DFT results

crystal, system, functional, remark, standard Gibbs free energy change at 25 °C [kJ/mol]
"the aqueous conversion of [Sc(H3SiO4)(H2O)5]²⁺ (octahedral, singlet, ligand bound by 1 O, protonated at O ×3) to [Sc(H3SiO4)(H2O)6]²⁺ (pentagonal bipyramidal, singlet, ligand bound by 1 O, protonated at O ×3)", "balanced by liquid water; ligand, in any protonation state: silicate", ωB97M-V/SMD//B3LYP-D4 with 12 explicit outer waters and a learned potential's vibrations, not checked against measurements; unsure by about 10 kJ/mol, 4.0
"aqueous conversion of [Zr(C3H4O3)(OH)2(H2O)3] (distorted pentagonal bipyramidal, singlet, ligand bound by 1 alcohol O and 1 carboxyl O) to [Zr(C3H4O3)(OH)2(H2O)2] (octahedral, singlet, ligand bound by 1 alcohol O and 1 carboxyl O)", "balanced by liquid water; ligand, in any protonation state: L-lactate", PBE0-D3(BJ)/SMD//B3LYP-D4 with no outer waters, not checked against measurements, -16.1
"aqueous conversion of [Si(C2O4)2(OH)(H2O)]⁻ (octahedral, singlet, ligand bound by 4 carboxyl O) to [Si(C2HO4)(C2O4)(OH)2]⁻ (trigonal bipyramidal, singlet, ligand bound by 3 carboxyl O, protonated at carboxyl O)", "balanced by liquid water; ligand, in any protonation state: oxalate", LC-ωPBE-D3(BJ)/SMD//B3LYP-D4 with no outer waters, not checked against measurements, 14.1
"aqueous conversion of [Ag(C2O4)(H2O)2]⁻ (roughly tetrahedral, singlet, ligand bound by 2 carboxyl O) to [Ag(C2O4)(H2O)]⁻ (trigonal planar, singlet, ligand bound by 2 carboxyl O)", "balanced by liquid water; ligand, in any protonation state: oxalate", PBE0-D3(BJ)/SMD//B3LYP-D4 with no outer waters, not checked against measurements, -6.2
"aqueous conversion of [Au(C2H5NO2)(OH)(H2O)2]²⁺ (square planar, singlet, ligand bound by 1 amine N, protonated at carboxyl O) to [Au(C2H5NO2)(OH)(H2O)]²⁺ (square planar, singlet, ligand bound by 1 amine N and 1 carboxyl O, protonated at carboxyl O)", "balanced by liquid water; ligand, in any protonation state: glycinate", r2SCAN-D4/SMD//B3LYP-D4 with no outer waters, not checked against measurements, 1.4
"aqueous conversion of [Cu(NH3)3(H2O)2]²⁺ (square pyramidal, doublet) to [Cu(NH3)3(H2O)]²⁺ (square planar, doublet)", any H2O consumed or released counted as liquid water, LC-ωPBE-D3(BJ)/SMD//B3LYP-D4 with no outer waters, not checked against measurements, 4.1
"aqueous conversion of [Zr(C4H3O6)(OH)(H2O)3] (pentagonal bipyramidal, singlet, ligand bound by 1 alcohol O and 2 carboxyl O, protonated at alcohol O) to [Zr(C4H4O6)(OH)2(H2O)] (octahedral, singlet, ligand bound by 1 alcohol OH and 2 carboxyl O, protonated at alcohol O and coordinated alcohol O)", "balanced by liquid water; ligand, in any protonation state: L-tartrate", PBE0-D3(BJ)/SMD//B3LYP-D4 with no outer waters, not checked against measurements, -0.2
"the aqueous conversion of [Ga(C10H12N2O8)]⁻ (distorted octahedral, singlet, ligand bound by 2 amine N and 4 carboxyl O) to [Ga(C10H12N2O8)(H2O)]⁻ (octahedral, singlet, ligand bound by 2 amine N and 3 carboxyl O)", "balanced by liquid water; ligand, in any protonation state: ethylenediaminetetraacetate", r2SCAN-D4/SMD//B3LYP-D4 with no outer waters, not checked against measurements, 18.6
"aqueous conversion of [Cu(C6H5O7)(H2O)]²⁻ (tetrahedral, singlet, ligand bound by 1 alcohol OH and 2 carboxyl O, protonated at coordinated alcohol O) to [Cu(C6H5O7)(H2O)2]²⁻ (tetrahedral, singlet, ligand bound by 1 alcohol OH and 1 carboxyl O, protonated at coordinated alcohol O)", "balanced by liquid water; ligand, in any protonation state: citrate", ωB97M-V/SMD//B3LYP-D4 with 12 explicit outer waters and a learned potential's vibrations, not checked against measurements; unsure by about 10 kJ/mol, 4.0
"aqueous conversion of [CeCl(H2O)7]³⁺ (square antiprismatic, singlet) to [CeCl(H2O)8]³⁺ (tricapped trigonal prismatic, singlet)", any H2O consumed or released counted as liquid water, r2SCAN-D4/SMD//B3LYP-D4 with no outer waters, not checked against measurements, -3.0
"aqueous conversion of [Ti(H2NSO3)(OH)3(H2O)2] (distorted octahedral, singlet, ligand bound by 1 amide N) to [Ti(H2NSO3)(OH)3(H2O)2] (octahedral, singlet, ligand bound by 1 sulfuryl O)", "ligand, in any protonation state: sulfamate", r2SCAN-D4/SMD//B3LYP-D4 with no outer waters, not checked against measurements, -9.9
"aqueous conversion of [VO(C2O4)(OH)(H2O)2] (distorted octahedral, singlet, ligand bound by 2 carboxyl O) to [VO(C2O4)(OH)(H2O)] (trigonal bipyramidal, singlet, ligand bound by 2 carboxyl O)", "balanced by liquid water; ligand, in any protonation state: oxalate", ωB97M-V/SMD//B3LYP-D4 with no outer waters, not checked against measurements, 0.2
"the aqueous conversion of [HfCl3(H2O)5]⁺ (dodecahedral, singlet) to [HfCl3(H2O)4]⁺ (pentagonal bipyramidal, singlet)", balanced by liquid water, r2SCAN-D4/SMD//B3LYP-D4 with no outer waters, not checked against measurements, -16.7
"aqueous conversion of [Sb(C3H2O4)(OH)(H2O)] (seesaw, singlet, ligand bound by 2 carboxyl O) to [Sb(C3H3O4)(OH)2] (trigonal pyramidal, singlet, ligand bound by 1 carboxyl O, protonated at carboxyl O)", "balanced by liquid water; ligand, in any protonation state: malonate", r2SCAN-D4/SMD//B3LYP-D4 with no outer waters, not checked against measurements, 5.3
"aqueous conversion of [Fe(NH3)6]³⁺ (octahedral, doublet) to [Fe(NH3)6]³⁺ (octahedral, sextet)", -, ωB97M-V/SMD//B3LYP-D4 with 12 explicit outer waters and a learned potential's vibrations, not checked against measurements; unsure by about 10 kJ/mol, 20.0
"the aqueous conversion of [Zn(C4H5O6)(H2O)4]⁺ (octahedral, singlet, ligand bound by 1 alcohol OH and 1 carboxyl O, protonated at alcohol O, carboxyl O and coordinated alcohol O) to [Zn(C4H5O6)(H2O)3]⁺ (trigonal bipyramidal, singlet, ligand bound by 1 alcohol OH and 1 carboxyl O, protonated at alcohol O, carboxyl O and coordinated alcohol O)", "balanced by liquid water; ligand, in any protonation state: L-tartrate", LC-ωPBE-D3(BJ)/SMD//B3LYP-D4 with no outer waters, not checked against measurements, 14.8